Computed values

compound & space group & theory & real relative permittivity (n² − k²) at 633 nm & imaginary part of the dielectric constant at a wavelength of 633 nm \\
\hline
zirconium molybdenum silicide (Zr₂MoSi₂) & P4/mbm & r2SCAN & 4.8 & 22 \\
CaCo₂Ga₅ intermetallic & Immm & r2SCAN & -1.3 & 15 \\
WRh5Pt6 & Immm & r2SCAN & -22 & 36 \\
Ag2Au9In & P4/mmm & r2SCAN & -13 & 3.5 \\
lanthanum platinum zinc silicide (LaPtZn₂Si) & Imm2 & r2SCAN & -5.1 & 13 \\
Nb7P4 & C2/m & r2SCAN & 0.54 & 23 \\
Zr6Pd7Al16 & Fm-3m & r2SCAN & 6.2 & 25 \\
SrNiCuAl₅ intermetallic & Imm2 & r2SCAN & 4.5 & 26 \\
ScTi₂Cu₄ intermetallic & I4/mmm & r2SCAN & -0.73 & 24 \\
yttrium tantalum nitride (YTaN₂) & P6₃/mmc & r2SCAN & 14 & 19 \\
NiAs-type BeTe & - & r2SCAN & 29 & 11 \\
ScCuSn & P63mc & r2SCAN & 3.9 & 34 \\
gold bismuth antimonide (Au₂BiSb) & Pmmn & r2SCAN+rVV10 & -10 & 16 \\
FePt₆Ag intermetallic & P4/mmm & r2SCAN & -18 & 28 \\
Sc₅SiS₅ & C2/m & r2SCAN & 5.8 & 6.9 \\
ordered Hf₀.₅Zr₀.₅Ni₃ & P6₃/mmc & r2SCAN & 13 & 39 \\
cobalt palladium sulfide (Co₅PdS₈) & F4̄3m & r2SCAN & 6.2 & 15 \\
TaNi2P & Pnma & r2SCAN & 8.0 & 25 \\
Y₄COS₂ & P2/m & r2SCAN & -0.19 & 2.7 \\
hafnium indium boride (Hf₂InB) & R3̄m & r2SCAN & 5.6 & 15 \\
NbFeRuSn intermetallic & F4̄3m & r2SCAN & 12 & 25 \\
europium iron phosphide (EuFe₂P₂) & I4/mmm & r2SCAN & 3.4 & 20 \\
zirconium nickel boride (ZrNiB₄) & Pbam & r2SCAN & 2.4 & 16 \\
strontium rhodium iridium boride (SrRhIrB₂) & I4̄m2 & r2SCAN & 4.1 & 11 \\